Computed values

Formula & Space group & Case & Theory & Remark & Result \\
\hline
Cu$_{2}$InAlTe$_{4}$ & I$\bar{4}$2m, no. 121 & Ni replacing Cu & r2SCAN+rVV10 with HSE06 band edges & further charges may be stable & ZPL of the conduction-band-to-defect transition (initial charge state +1) 0.78 eV; reorganisation energy λ for electron capture by a centre of charge +1 0.08 eV; luminescence peak if a centre of charge +1 captures an electron radiatively 0.70 eV; emission bandwidth at 300 K for electron capture by a center of charge +1 0.16 eV \\
BaSi$_{2}$O$_{2}$N$_{2}$ & Pbcn, no. 60 & - & DFT-r2SCAN & - & energy above the ground-state hull 0.0 meV atom⁻¹; atomisation energy per atom 6.09 eV atom⁻¹; theoretical density 4.53 g/cm3 \\